When wurtzite-stannite CdCu2Se4Si is calculated with HSE06, the calculated maximum gap around the Fermi energy is 1.587 eV and the calculated gap between the highest occupied and lowest unoccupied levels is 1.587 eV.